First-principles data

When the band of the Hf-O stretch of O bonded to Ge and Hf (mixed with the Ge-O stretch of O bonded to Ge and Hf; one mode per cell) at the reacting site after the step Ge-O-H* + HfCl4 → Ge-O-HfCl3* + HCl (earlier: GeCl4 binds at O-H and loses Cl as HCl, then H2O replaces the grafted group's Cl with OH, releasing HCl (three times)) on low-cristobalite SiO<sub>2</sub>(101) (single-silanol coverage: 4.9 nm⁻²) (1.6 nm² cell) is calculated with DFT (PBEsol) (remark: not checked against measurements; the product may have lower forms), the surface-normal component of the infrared intensity per cell is 14 km/mol.